First-principles data

1. GdSn3 (Pm-3m), (111) surface: RPBE RPBE ΔE_ads(*H) 0.50 eV, RPBE Ead(OH) -0.61 eV, difference in adsorption energy (H minus OH) calculated with the RPBE functional 1.11 eV
2. AuInTe2 (I-42m), (001) surface: RPBE (remark: relaxed again to a c axis 10% longer than its try's) RPBE ΔE_ads(*H) 1.32 eV
3. chalcopyrite CuGaTe₂ (I-42d), (110) surface: RPBE RPBE ΔE_ads(*H) 0.48 eV
4. monoclinic VTe2 (C2/m), (20-1) surface: RPBE RPBE ΔE_ads(*H) 0.22 eV, RPBE ΔE_ads(*Cl) -0.10 eV, DFT-RPBE ΔΔE_ads(H − Cl) 0.32 eV